{"formula": "Al2Mg2Zn", "sg": "P2/m, no. 10", "xc": "LDA", "average DOS within approximately ±0.4 eV of the Fermi level [states/eV per atom]": 0.396}
{"formula": "La2FeIrPd2Sb4", "sg": "P21/m", "case": "2 + 2 superlattice", "xc": "mTASK", "remark": "doubtful: the k-mesh, or the interpolation on it, may be too coarse", "average DOS within approximately ±0.4 eV of the Fermi level [states/eV per atom]": 0.474}